{"formula": "a-InGaZnO4 (low density, 5.53 g/cc)", "case": "O atom (bonded to 2 In and 1 Ga; 3.78 Å from the defect) at an O vacancy holding one H (charge -1; as H on metal; the missing O was bonded to 4 In; nearest metals In at 1.9 Å, In at 2.0 Å, In at 2.5 Å, In at 2.7 Å and Ga at 3.6 Å)", "xc": "LAK on r²SCAN geometries", "remark": "such values missed their lab check; a learned potential made the glass; metals trap two of the electrons, and in HSE06 such forms are almost never as stable as charge +1; includes a lasting rearrangement of the glass", "quadrupole coupling C_Q of ¹⁷O [MHz]": 4.62}